First-principles data

According to r²SCAN+rVV10, an isolated Mo adatom on Mo(110) with 0.25 ML of Pd substituted into the surface layer (remark: the added element's arrangement is assumed) has a shortest adatom–Mo bond length at the saddle point of the hop with the lowest activation energy of 2.20 Å, a zTS − z_top(clean) for the lowest-barrier hop of 1.75 Å, a Bader charge at the saddle point of the lowest-barrier hop of 0.16 e and an absolute Hirshfeld spin moment of the adatom at the saddle point of the easiest hop of 1.24 μB.